First-principles data

HISS predicts that monoclinic HgP₂ (space group No. 12) has an electronic density of states near the Fermi level (within about 0.2 eV) of 0.262 states/eV per atom and an average band velocity magnitude at EF of 11.10 10⁵ m/s.